Crystal & Space group & Case & Method & Remark & Electron affinity (EA) [eV] \\
\hline
HfS2 & Fd-3m & (001) surface, 12.8 Å film & LDA & - & 5.47 \\
(1 0 0) orthorhombic ordered ZnSe$_{0.4}$Te$_{0.6}$ surface & Imm2, #44 & 4.2 Å thick film & LDA & - & 3.04 \\
(1 1 1) cubic francium palladium bromide Fr$_2$PdBr$_6$ surface & Fm-3m, #225 & 6.2 Å thick film & r2SCAN+D3(BJ)+SOC & - & 4.92 \\
RbCrVCl6 & P312 & (11-20) surface, 12.4 Å film & HSE12s & doubtful: the result may owe much to the strain of another method's geometry & 5.10 \\
(1 1 0) monoclinic lead tin selenide Pb$_4$SnSe$_5$ surface & C2/m, #12 & 8.1 Å thick film & N12 & - & 3.34 \\
YTlGeBr$_6$ & - & thin film exposing the (11-20) face, thickness t ≈ 14 Å (ordered-cell indices), Cl substitution at the outermost Br sites & LDA & - & 3.38 \\
(1 0 0) tetragonal magnesium zinc tungsten nitride MgZn$_2$WN$_4$ surface & I-42m, #121 & 11.7 Å thick film & N12 & - & 5.18 \\
Sr2ZnPAs & P21/m & (100) surface, 7.0 Å film & HSE06 & - & 2.40 \\
(0 1 0) monoclinic Zn$_3$SSe$_2$ surface & Cc, #9 & 5.9 Å thick film & PBEsol & - & 3.73 \\
RbAg3Te2 & C2/m & (110) surface, 13.0 Å film & rev-vdW-DF2 & - & 3.46 \\
(1 0 0) tetragonal CaGa$_2$SiN$_4$ surface & I-42m, #121 & 9.8 Å thick film & HSE06 & - & 4.47 \\
(1 0 0) orthorhombic AlB$_2$PAs$_2$ surface & Imm2, #44 & 8.8 Å thick film & LDA & - & 4.84 \\
(1 0 1) tetragonal intermetallic BaCaPb surface & P4/nmm, #129 & 8.9 Å thick film & N12-SX & - & 3.30 \\
ordered SnSe$_{1.5}$S$_{0.5}$ & - & atomically thin sheet & r2SCAN & - & 5.34 \\
(1 1 0) monoclinic Pb$_2$Sn$_4$S$_3$Se$_3$ surface & P2/m, #10 & 7.2 Å thick film & vdW-DF2 & - & 4.67 \\
(11-20) rhombohedral Ga$_4$AlN$_2$As$_3$ surface & R3m, #160 & 3.7 Å thick film & PBEsol & - & 3.55 \\
(0 1 0) monoclinic Pb$_6$S$_5$Te surface & C2/m, #12 & 12.8 Å thick film & PBEsol & - & 3.59 \\
(11-20) rhombohedral ordered Mg$_{0.2}$Cd$_{0.8}$Te surface & R3m, #160 & 4.6 Å thick film & HISS & - & 3.05 \\
(1 0 0) orthorhombic ordered Mg$_{0.5}$Hg$_{0.5}$Se surface & Pna2$_1$, #33 & 14.8 Å thick film & HSE06 & - & 4.29 \\
(10-11) rhombohedral silver zirconium chloride Ag$_2$ZrCl$_6$ surface & R-3, #148 & 10.9 Å thick film & HSE06 & - & 4.01 \\
(1 0 0) tetragonal rubidium gold iodide Rb$_3$AuI$_2$ surface & I4/mmm, #139 & 5.1 Å thick film & SOGGA & - & 1.77 \\
Ge$_3$N$_4$ & - & thin film exposing the (0001) face, thickness ≈ 8 Å, Sb substituted for the outermost N & LDA & - & 4.65 \\
rhombohedral MgPSe$_3$ & R-3, #148 & atomically thin sheet, layer count 1 & HSE06+D3 & - & 3.49 \\
(1 1 0) beta-BaZrF$_6$ surface & - & 15.8 Å thick film & BEEF-vdW & - & 2.26 \\